Calculated properties

[r²SCAN] NaCaNi2N2 (space group P-4m2, #115): net magnetic moment μ = 0.00 μB per atom
[r²SCAN] orthorhombic AgSCN: crystal density = 3.40 g/cm3, E_hull (compound itself excluded from the hull) = 276 meV per atom, cohesive energy per atom = 4.34 eV per atom; vs observed: AgSCN (C2/c): density = 3.746 g/cm³
[r²SCAN] Pb2GeF8 (space group C2/m, #12): calculated direct band gap = 5.30 eV
[PET-OMAD, anharmonic (SCPH), static frequency at 300 K (on a structure that the potential relaxed and DFT didn't)] rhombohedral AgBiSe2 (space group R-3m, #166), temperature: 300: static frequency of the lowest Γ-point optical phonon at room temperature from SCPH with a machine-learned potential = 64 cm⁻¹
[HSE06+D3] KTaTe2 (space group P-6m2, #187): volume = 25.8 Å³ per atom
[HSE06+D3] KNO (space group C2/m, #12): ΔH_f = -0.86 eV per atom
[isotropic Eliashberg theory in r2SCAN] YSnP2 (space group R-3m, #166): isotropic Migdal–Eliashberg critical temperature = 2.5 K
[r²SCAN] CrSBr (space group P42/mmc, #131): maximum eigenvalue of the hole effective-mass tensor = 2.66 m_0, energy separation to the next band at the valence band maximum = 0.29 eV, smallest vertical gap to the next band up among states near the conduction band edge = 0.14 eV, minimum splitting between the top two valence bands near the VBM = 0.19 eV
[r2SCAN+rVV10] NaRaF3 (space group Pm-3m, #221): crystal density = 6.67 g/cm3, E_hull (compound itself excluded from the hull) = 31 meV per atom, cohesive energy per atom = 4.72 eV per atom
[r2SCAN, from the optical spectrum] SrTlPb (space group P63/mmc, #194): intraband plasma frequency = 4.76 eV
[r²SCAN] TlAlMo2O8 (space group P-3m1): electronic contribution to the dielectric constant from r2SCAN = 3.33
[GGA-PBEsol] PdAg2 (space group I4/mmm, #139): minimum eigenvalue of the electron-phonon resistivity tensor ρ_e-ph at room temperature = 2.04 μΩ cm, ratio of the largest to the smallest principal resistivity = 1.02, resistivity due to phonon scattering at 77 K, calculated with Ziman's formula = 0.36 μΩ cm, phonon-limited (1/ρ)(dρ/dT) at room temperature = 0.354 % per K, τ_Drude(300 K) = 45.6 fs, PBEsol plasma energy = 7.19 eV